Simulation summary

* HfAl2Sr3O8 (P-3m1, #164): r2SCAN shifted to the HSE06 gap static index of refraction (electronic only) 1.81, ε_∞ 3.29, index of refraction at 589 nm 1.84, long-wavelength Δn 0.043, birefringence at 589 nm 0.044, ν_d 45
* NiSn(PO4)2 (P21/m): r2SCAN+U shifted to the HSE06 gap static index of refraction (electronic only) 1.73, ε_∞ 2.98, index of refraction at 589 nm 1.75, long-wavelength Δn 0.027, birefringence at 589 nm 0.028, ν_d 54
* Nb2NdCsO7 (P4/mmm, #123): r2SCAN shifted to the HSE06 gap static index of refraction (electronic only) 2.03, ε_∞ 4.13, index of refraction at 589 nm 2.08, long-wavelength Δn 0.049, birefringence at 589 nm 0.044, ν_d 30
* Co2VScSb2 (Pmn21, #31): r2SCAN shifted to the HSE06 gap static index of refraction (electronic only) 4.35, ε_∞ 19.0, index of refraction at 589 nm 5.84, long-wavelength Δn 0.039, birefringence at 589 nm 0.389, direct absorption onset at α = 1 μm⁻¹ 1.52 eV
* SnBeAg2S4 (I-4, #82): r2SCAN shifted to the HSE06 gap static index of refraction (electronic only) 2.51, ε_∞ 6.30, index of refraction at 589 nm 2.80, long-wavelength Δn 0.034, birefringence at 589 nm 0.064, direct absorption onset at α = 1 μm⁻¹ 2.18 eV
* CdSbAsO6 (P-31c, #163): r2SCAN shifted to the HSE06 gap static index of refraction (electronic only) 1.91, ε_∞ 3.65, index of refraction at 589 nm 1.94, long-wavelength Δn 0.063, birefringence at 589 nm 0.065, ν_d 38
* C32H28MnO10 (P-1, #2): r2SCAN+rVV10 shifted to the HSE06 gap static index of refraction (electronic only) 1.81, ε_∞ 3.27, index of refraction at 589 nm 1.89, long-wavelength Δn 0.277, birefringence at 589 nm 0.348, direct absorption onset at α = 1 μm⁻¹ 3.03 eV
* CH3N4NaO2 (P21/c, #14): r2SCAN+rVV10 shifted to the HSE06 gap static index of refraction (electronic only) 1.63, ε_∞ 2.67, index of refraction at 589 nm 1.66, long-wavelength Δn 0.288, birefringence at 589 nm 0.309, ν_d 40
* GaInTe3 (P21/c, #14): r2SCAN+rVV10 shifted to the HSE06 gap static index of refraction (electronic only) 3.11, ε_∞ 9.65, index of refraction at 589 nm 3.76, long-wavelength Δn 0.184, birefringence at 589 nm 0.302, direct absorption onset at α = 1 μm⁻¹ 1.67 eV
* Ba3U2PuO9 (Cm): r2SCAN+U shifted to the HSE06 gap static index of refraction (electronic only) 2.13, ε_∞ 4.54, index of refraction at 589 nm 2.34, long-wavelength Δn 0.035, birefringence at 589 nm 0.059, direct absorption onset at α = 1 μm⁻¹ 2.25 eV
* ZnAgAsO4 (I-4, #82): r2SCAN shifted to the HSE06 gap static index of refraction (electronic only) 1.80, ε_∞ 3.23, index of refraction at 589 nm 1.83, long-wavelength Δn 0.033, birefringence at 589 nm 0.038, ν_d 29
* FeOsTe4 (P2/m): r2SCAN shifted to the HSE06 gap static index of refraction (electronic only) 4.07, ε_∞ 16.6, index of refraction at 589 nm 5.11, long-wavelength Δn 0.456, birefringence at 589 nm 0.616, direct absorption onset at α = 1 μm⁻¹ 1.54 eV
* ScPdBiSe3 (P21/m, #11): r2SCAN+rVV10 shifted to the HSE06 gap static index of refraction (electronic only) 3.87, ε_∞ 15.0, index of refraction at 589 nm 4.77, long-wavelength Δn 0.263, birefringence at 589 nm 1.296, direct absorption onset at α = 1 μm⁻¹ 0.83 eV
* YSb5O12 (R-3m, #166): r2SCAN shifted to the HSE06 gap static index of refraction (electronic only) 2.00, ε_∞ 4.00, index of refraction at 589 nm 2.05, long-wavelength Δn 0.005, birefringence at 589 nm 0.000, ν_d 30
* VNaCsSe3 (Cmcm, #63): r2SCAN+rVV10 shifted to the HSE06 gap static index of refraction (electronic only) 2.57, ε_∞ 6.58, index of refraction at 589 nm 2.73, long-wavelength Δn 0.393, birefringence at 589 nm 0.494, direct absorption onset at α = 1 μm⁻¹ 1.52 eV
* C10H8CaCuO11 (C2/c, #15): r2SCAN+rVV10 shifted to the HSE06 gap static index of refraction (electronic only) 1.66, ε_∞ 2.74, index of refraction at 589 nm 1.68, long-wavelength Δn 0.189, birefringence at 589 nm 0.207, ν_d 34
* CeNBr (P4/nmm, #129): r2SCAN+rVV10 shifted to the HSE06 gap static index of refraction (electronic only) 2.68, ε_∞ 7.18, index of refraction at 589 nm 3.14, long-wavelength Δn 0.217, birefringence at 589 nm 0.335, direct absorption onset at α = 1 μm⁻¹ 2.53 eV
* PbAgH2Cl8 (P-1, #2): r2SCAN+rVV10 shifted to the HSE06 gap static index of refraction (electronic only) 2.03, ε_∞ 4.10, index of refraction at 589 nm 2.09, long-wavelength Δn 0.377, birefringence at 589 nm 0.322, direct absorption onset at α = 1 μm⁻¹ 1.71 eV
* UCdPb2O6 (P21/c, #14): r2SCAN shifted to the HSE06 gap static index of refraction (electronic only) 2.27, ε_∞ 5.17, index of refraction at 589 nm 2.36, long-wavelength Δn 0.073, birefringence at 589 nm 0.080, ν_d 20
* K3IrCl7 (Cm): r2SCAN+rVV10 shifted to the HSE06 gap static index of refraction (electronic only) 2.04, ε_∞ 4.16, index of refraction at 589 nm 2.13, long-wavelength Δn 0.232, birefringence at 589 nm 1.133, direct absorption onset at α = 1 μm⁻¹ 1.38 eV
* KTh2(PO4)3 (C2/c): r2SCAN shifted to the HSE06 gap static index of refraction (electronic only) 1.71, ε_∞ 2.93, index of refraction at 589 nm 1.73, long-wavelength Δn 0.034, birefringence at 589 nm 0.035, ν_d 69
* PuTlH2Br8 (P-1, #2): r2SCAN+rVV10 shifted to the HSE06 gap static index of refraction (electronic only) 2.20, ε_∞ 4.85, index of refraction at 589 nm 1.98, long-wavelength Δn 0.197, birefringence at 589 nm 0.249, direct absorption onset at α = 1 μm⁻¹ 1.27 eV
* C6H6NO8PrS (P-1, #2): r2SCAN+rVV10 shifted to the HSE06 gap static index of refraction (electronic only) 1.78, ε_∞ 3.16, index of refraction at 589 nm 1.83, long-wavelength Δn 0.338, birefringence at 589 nm 0.409, ν_d 20
* InBi2S4Cl (C2/m, #12): r2SCAN+rVV10 shifted to the HSE06 gap static index of refraction (electronic only) 3.00, ε_∞ 9.01, index of refraction at 589 nm 3.33, long-wavelength Δn 0.139, birefringence at 589 nm 0.176, direct absorption onset at α = 1 μm⁻¹ 2.59 eV